* In in Fm-3m: LDA DOS within ~0.2 eV of E_F 0.454 states/eV per atom, average v_F 14.60 10⁵ m/s, C11 47.37 GPa, C12 48.93 GPa, C44 9.74 GPa
* Ca2TiMnO6 in P4/mmm: GGA-PBEsol (remark: not the ground state; doubtful) DOS within ~0.2 eV of E_F 0.069 states/eV per atom, spin polarisation near the Fermi level 92.32 %
* antiperovskite Co3SnC in Pm-3m, -2.4% biaxial strain in the (001) plane: GGA-PBEsol DOS within ~0.2 eV of E_F 0.854 states/eV per atom, spin polarisation near the Fermi level -0.82 %, max. atomic spin moment m_s 0.564 μB
* AgAl in R-3m, +0.8% uniaxial strain along [0001]: PW91 DOS within ~0.2 eV of E_F 0.335 states/eV per atom, average v_F 10.25 10⁵ m/s